Sc4AsP2 in No. 63 by DFT-r2SCAN → incompressibility 91 GPa
β-CrPO4 in Cmcm by r2SCAN+U → incompressibility 134 GPa